half-Heusler ZrRhBi, biaxially strained by +1% in the (001) plane
functional: TASK
computed direct gap E<sub>g</sub>,dir: 1.389 eV

ordered YHf<sub>0.5</sub>Zr<sub>0.5</sub>NO<sub>2</sub> in #5
functional: PBEsol
min. optical phonon freq. at Γ (imag. as negative): 69.84 cm-1
average ε<sub>∞</sub>: 6.100
orientationally averaged refractive index in the long-wavelength limit: 2.470

Ti<sub>2</sub>GeO<sub>6</sub> in #162
functional: rigid-ion Morse (force field)
remark: without LO-TO splitting
highest Γ-point phonon frequency: 868 cm-1

NaO<sub>2</sub>Cl in #15
functional: r2SCAN
computed band gap: 2.9 eV

Zr<sub>3</sub>SnO<sub>8</sub> in #215
functional: HSE12s+SOC
remark: without LO-TO splitting
highest Γ-point phonon frequency: 762 cm-1

KLaTi<sub>2</sub>O<sub>6</sub> in #12, [010] axis strained uniaxially by -2%
functional: PBEsol
total energy per atom referenced to zero strain: 3.190 meV/atom
longitudinal stress in uniaxial tension (+) or compression (−): -3.079 GPa

In2CoNiSb2 in R3m, +1% biaxial strain in the (10-10) plane
functional: r2SCAN+rVV10
density of electronic states g(E) within roughly 0.2 eV on either side of the Fermi level: 0.298 states/eV per atom
total energy per atom referenced to zero strain: 1.986 meV/atom
half-trace of the in-plane stress tensor (compression negative): 1.609 GPa

ordered In<sub>0.25</sub>Al<sub>0.75</sub>P<sub>0.75</sub>As<sub>0.25</sub> in #156
functional: HSE06
remark: without LO-TO splitting
highest Γ-point phonon frequency: 460 cm-1